La2PtGa3 (Imm2) by DFT-LDA -> density of states within about 0.2 eV of the Fermi level 0.799 states/eV per atom